Computed values

| Crystal | Functional | Remark | Result |
|---|---|---|---|
| HCOOH* + Cl* -> HCOO* + HCl* on Mo (111) | harmonic transition-state theory on RPBE//rev-vdW-DF2 | freeing the products takes more than this barrier; no saddle, and the path may rise further; a reactant or product has no intact minimum | log₁₀(k1/s⁻¹), forward step, per site with θ = 1 for each adsorbed reactant, T = 200 °C 1.6; log₁₀(k1/s⁻¹), forward step, per site with θ = 1 for each adsorbed reactant, T = 300 °C 3.4; log₁₀(k1/s⁻¹), forward step, per site with θ = 1 for each adsorbed reactant, T = 400 °C 4.7 |
| the reaction CH3C(CH)CH2* + O* → CH2C(CH)CH2* + OH* on Ru(10-15) | harmonic transition-state theory on r²SCAN+rVV10//rev-vdW-DF2 | the same calculation in rev-vdW-DF2 missed its lab check on barriers | log₁₀(k1/s⁻¹), forward step, per site with θ = 1 for each adsorbed reactant, T = 200 °C -2.1; log₁₀(k1/s⁻¹), forward step, per site with θ = 1 for each adsorbed reactant, T = 300 °C 0.4; log₁₀(k1/s⁻¹), forward step, per site with θ = 1 for each adsorbed reactant, T = 400 °C 2.2; log10 of the reverse rate constant in s⁻¹ at 300 °C, per site at unit coverages -2.5 |